Calculated properties

According to DFT (r2SCAN), Zr2Pt3CuSi4 in P-4m2 has a Zr 4d partial density of states at the Fermi level per eV per Zr atom of 0.75, a Pt 5d partial density of states at the Fermi level per eV per Pt atom of 0.14, a Cu 3d partial density of states at the Fermi level per eV per Cu atom of 0.13 and a Si 3p partial density of states at the Fermi level per eV per Si atom of 0.12.
According to DFT (r2SCAN), Ir$_5$VW$_4$ in P4/mmm, #123 has an electronic DOS at the Fermi energy of 0.48 per eV per atom.
At the r²SCAN+rVV10 level, C$_{10}$H$_{10}$F$_6$O in P$\bar{1}$, #2 shows a conduction-band density-of-states effective mass of 6.3 m_e, a N$_c$ at room temperature of 4e+20 cm^-3, a ΔE to next CB of 0.27 eV, an effective mass (holes) of 17 m_e, an effective hole mass for density of states calculations of 14 m_e and a VB effective density of states at room temperature of 1.3e+21 cm^-3.
According to hybrid DFT (HSE06), Ag2BiAsS4 in Imma has a computed energy band gap of 0.62 eV.